HSE06 run on TiIr4Al5 [P4/mmm, #123] finished: density of states within about 0.2 eV of the Fermi energy = 0.203 states/eV per atom
rigid-ion Morse (force field) run on MgZnGeSi2O8 [Cm, #8] finished: bulk modulus B0 = 140 GPa
r2SCAN run on LiGaAs2O7 [C2], neutral O vacancy (site 1 of 4), 33-atom cell, from the pure elements finished: formation enthalpy = 2.75 eV
PBEsol run on SnSi8C [R3m, #160], (11-20)-oriented surface, 7.5 Å film finished: calculated band gap = 0.00 eV
r2SCANh run on UCd2O5 [C2/c, #15], neutral U interstitial (U_i), 32-atom cell (remark: doubtful) finished: calculated widest gap in the density of states around EF = 1.053 eV
r2SCAN+rVV10 run on TiCoGe [Pnma], (100) surface, 6.1 Å film finished: work function = 3.22 eV
HISS+SOC run on InBiO2, (10-10) film, about 9 Å thick (on the ordered crystal's own axes), with As for the outermost Bi (remark: doubtful) finished: work function = 4.41 eV
r2SCAN run on Ti12AlCd3P2 [P-6] finished: formation energy from the elements = -0.39 eV atom⁻¹
r2SCAN run on VNiGa [P-6m2, #187], (11-20)-oriented surface, 8.1 Å film finished: surface energy σ = 2.15 J/m^2
HSE06 run on NiCu, (001)-oriented slab, about 12 Å thick, with Mn for the outermost Cu finished: calculated band gap = 0.00 eV
PBEsol run on TiSnS3Se [Imm2, #44], (110)-oriented surface, 15.1 Å film finished: ionization potential (IP) = 5.95 eV
PBEsol run on Hf3FeRh2 [P4/mmm, #123], Ni on the Rh site (Ni_Rh), 1 in 8 finished: density of states within about 0.4 eV of the Fermi energy = 0.767 states/eV per atom, spin polarization ratio near the Fermi energy = 11.64 %, largest local spin magnetic moment μ_spin = 0.794 μB